Within GGA-PBEsol, La2AgGa3 in P3m1 (at 1.5 GPa) is found to have an atomic volume of 23 Å^3/atom.